Formula  Symmetry  Case  Functional  Remark  Isotropic part of the ¹⁷O hyperfine tensor [MHz]  ¹⁷O anisotropic hfi parameter (A∥ − a)/2 [MHz]  Quadrupolar coupling constant χ of oxygen-17 [MHz]  η  Voronoi spin population of the atom [electrons]  l = 0 projected spin population in the atom's PAW sphere [electrons]
HfO2  Pca21  N on O's site next to interstitial H, charge +1, spin 1/2, on the O site with 3 Hf at a mean 2.10 Å, about C1 symmetry, nucleus: O with 4 Hf at 2.12 to 2.31 Å, 2.56 Å from the atom with the most spin  HSE06  this charge is never the stable one; the electron may be partly the host's own  -8.16  -5.25  -0.97  0.78  0.029  0.001